| crystal | symmetry | method | remark | formation energy from the elements [eV per atom] |
|---|---|---|---|---|
| BaBi2O4 | R-3m | LDA | doubtful: it includes the strain energy of another functional's geometry | -1.83 |
| MoRh2Cu | I4/mmm | r²SCAN-L | - | -0.12 |
| Zn5S4Se | R3m | TPSS | doubtful: it includes the strain energy of another functional's geometry | -0.75 |
| RbAuS | P-6m2 | MS2 | - | -0.55 |
| Mn4Pt4BiSb3 | P-43m | TM | doubtful: it includes the strain energy of another functional's geometry | -0.28 |
| La8Se3O | Cm | PBEsol | - | -1.26 |
| K2Li2SeTe | P4mm | PBEsol | - | -1.13 |
| WTaRuNi | Pmmm | SCAN | - | -0.11 |
| RhCo2Sn | P4/mmm | HSE06 | - | -0.33 |
| Hf4GaPC2 | P-6m2 | r²SCAN+SOC | - | -1.06 |
| Sr2RhZn | R3m | PBEsol | - | -0.31 |
| MgCaRh2Ge2 | P4mm | MS1 | doubtful: it includes the strain energy of another functional's geometry | -0.69 |
| CdMg2S2Se | Cmc2_1 | PBEsol | - | -1.12 |
| MgBi2O6 | P-31m | PBEsol | - | -1.22 |
| BeMn2O3 | Imm2 | r2SCAN | not the ground state | -2.09 |
| Zr2FeZn | P4/mmm | PET-OMat-S (machine-learned potential) | - | -0.23 |
| Li2SiSe3 | Imm2 | LDA | - | -0.87 |
| Pd3AuInSn | P3m1 | SevenNet-l3i5 (machine-learned potential) | - | -0.45 |
| HfSn3S3Se5 | P3m1 | LDA | - | -0.67 |
| Mg2Cd4SeTe5 | P3m1 | LDA | - | -0.55 |
| Al7P4As3 | R3 | BEEF-vdW | - | -0.58 |
| Al3BP4 | P6_3mc | PBEsol | - | -0.41 |
| Ba2TiFeO6 | Fm-3m | PBEsol | doubtful | -2.59 |
| SnSb2S2Te2 | R3m | r2SCAN | doubtful: it includes the strain energy of another functional's geometry | -0.21 |
| Tl3Ga3SeS2Te3 | P1 | MACE-MPA-0+D3(BJ) (machine-learned potential) | - | -0.29 |
| Ta2CrMn2Co | C2/m | RPA@PBEsol | doubtful: it includes the strain energy of another functional's geometry | -0.18 |
| In5Ga2P5As2 | R3m | r²SCAN+D3(BJ)-ATM | - | -0.38 |
| Sc4SiO8 | C2/m | SevenNet-l3i5 (machine-learned potential) | - | -3.20 |
| CaAu2SiSTe3 | Cm | AM05 | - | -0.43 |
| CaPd2As4 | I4/mmm | PBEsol | - | -0.35 |
| CsGaH4 | F-43m | r2SCAN | - | -0.27 |
| Cs2HfCl4Br2 | C2/m | AM05 | doubtful: it includes the strain energy of another functional's geometry | -1.88 |